Calculated properties

We ran r2SCAN+rVV10 on Hg2AsCl2 (C2/m) and found that its electron effective mass is 0.30 electron masses.
We ran r2SCAN on BaIn₆Sn₂ (P4/mmm) and found that its colour CIELAB (L*) is 90, its colour CIELAB (a*) is -1, its colour CIELAB (b*) is 2 and its colour CIELAB (C*) is 2.
We ran r2SCAN+U on Na2NiO2 (Cmc21) and found that its calculated band gap is 2.32 eV.
We ran r2SCAN on Tb₃Se₄ (I4̄3d) and found that its mean Bader basin volume (Tb) is 16.9 Å³ and its mean Bader basin volume (Se) is 28.4 Å³.
We ran r2SCAN+U on Ca2CrF6 (P21/c) and found that its Curie temperature is 0.99 K, its mean field temperature is 1.3 K, its Curie Weiss temperature is 1.3 K, its magnon bandwidth is 0.25 meV, its spin wave stiffness is 0.91 meV Å² and its exchange stiffness is 0.01 pJ/m.
When LaRhCuSn₂ (P4/nmm) is calculated with r2SCAN, the states at the Fermi level per eV per atom of its element (La 5d) is 0.68, the states at the Fermi level per eV per atom of its element (La 4f) is 0.10, the states at the Fermi level per eV per atom of its element (Rh 4d) is 0.49, the states at the Fermi level per eV per atom of its element (Cu 3d) is 0.094, the states at the Fermi level per eV per atom of its element (Sn 5s) is 0.039 and the states at the Fermi level per eV per atom of its element (Sn 5p) is 0.40.
We ran r2SCAN on YHfAs2 (R-3m) and found that its nearest neighbours (Hf–As) is 2.73 Å and its nearest neighbours (Y–As) is 2.86 Å.
We ran HSE06 on Ba12GaSi3S20 (Pm) and found that its calculated least direct gap is 0.88 eV.